DFT results

- hafnium germanate (HfGeO₄) [No. 88], (001) surface plane, 10.6 Å film: PBE conduction band minimum below the vacuum level 3.97 eV